Computed values

Compound; Case; Method; Remark; Result
amorphous In-Ga-Zn oxide (In:Ga:Zn = 5:1:6); "In atom (bonded to 5 O; 3.51 Å from the defect) at interstitial H (charge -1; as a hydroxyl; nearest metals Zn at 2.5 Å, Zn at 2.6 Å, Ga at 2.7 Å, In at 2.7 Å and In at 2.8 Å)"; DFT-r2SCAN; "such values missed their lab check, which had only other elements; a learned potential made the glass; it may ionize in a larger cell; metals trap two of the electrons, and in HSE06 such forms are almost never as stable as charge +1; includes a lasting rearrangement of the glass"; "¹¹⁵In NMR quadrupolar coupling parameter C_Q 221 MHz; electric field gradient asymmetry parameter 0.45"
amorphous In-Ga mixed oxide with a molar In-to-Ga ratio of 3:1; "In atom (bonded to 5 O and 1 H; to 6 O without the defect; 2.01 Å from the defect) at interstitial H (charge -1; as H on metal; nearest metals Ga at 1.7 Å, In at 2.0 Å, Ga at 2.6 Å, In at 3.6 Å and Ga at 3.7 Å)"; LAK on r2SCAN geometries; "such values missed their lab check, which had only other elements; a learned potential made the glass; usually not the lowest form at this charge"; ¹¹⁵In NMR quadrupolar coupling parameter C_Q -231 MHz
amorphous 3:1:1 indium-gallium-zinc oxide; In atom (bonded to 6 O at 2.10 to 2.26 Å), pristine, quenched model 7; DFT-r2SCAN; "such values missed their lab check, which had only other elements; a learned potential made the glass"; "¹¹⁵In NMR quadrupolar coupling parameter C_Q 150 MHz; electric field gradient asymmetry parameter 0.29"
amorphous In-Zn mixed oxide with a molar In-to-Zn ratio of 5:1; "In atom (bonded to 5 O; 3.41 Å from the defect) at an O vacancy (charge +2; the missing O was bonded to 3 In; nearest metals In at 2.2 Å, In at 2.4 Å, In at 2.7 Å, Zn at 2.9 Å and In at 3.4 Å)"; LAK on r2SCAN geometries; "such values missed their lab check, which had only other elements; a learned potential made the glass"; ¹¹⁵In NMR quadrupolar coupling parameter C_Q 90 MHz
In2O3 (amorphous); In atom (bonded to 6 O at 2.10 to 2.28 Å) (the higher in coupling of 2 such), pristine, quenched model 7; HSE06 on r2SCAN geometries; "such values missed their lab check, which had only other elements; a learned potential made the glass"; ¹¹⁵In NMR quadrupolar coupling parameter C_Q -141 MHz
amorphous In-Ga mixed oxide with a molar In-to-Ga ratio of 2:1; In atom (bonded to 6 O at 2.12 to 2.40 Å), pristine, quenched model 8; DFT-r2SCAN; "such values missed their lab check, which had only other elements; a learned potential made the glass"; "¹¹⁵In NMR quadrupolar coupling parameter C_Q 141 MHz; electric field gradient asymmetry parameter 0.87"
amorphous 5:1:3 indium-gallium-zinc oxide; "In atom (bonded to 5 O and 1 H; to 5 O without the defect; 1.94 Å from the defect) at an O vacancy holding two H (charge 0; as two H on metals; the missing O was bonded to 2 In and 2 Zn; nearest metals In at 2.1 Å, Zn at 2.3 Å, In at 2.4 Å, Zn at 2.6 Å and Zn at 3.7 Å)"; HSE06 on r2SCAN geometries; "such values missed their lab check, which had only other elements; a learned potential made the glass"; ¹¹⁵In NMR quadrupolar coupling parameter C_Q 199 MHz
amorphous 4:1:1 indium-gallium-zinc oxide; In atom (bonded to 4 O at 2.03 to 2.13 Å), pristine, quenched model 7; HSE06 on r2SCAN geometries; "such values missed their lab check, which had only other elements; a learned potential made the glass"; ¹¹⁵In NMR quadrupolar coupling parameter C_Q -254 MHz